DFT results

We ran r2SCAN meta-GGA on C24H56BiI9N4 in P-1 (under uniaxial strain of -1.5% in the [010] direction) (remark: doubtful: the cell isn't fully relaxed) and found that its CBM effective mass is 6.69 mₑ. When RhSi in C2/m is calculated with DFT-LDA, the average DOS within approximately ±0.2 eV of the Fermi level is 0.209 states/eV per atom and the Fermi velocity averaged over the Fermi surface is 4.045 10⁵ m/s.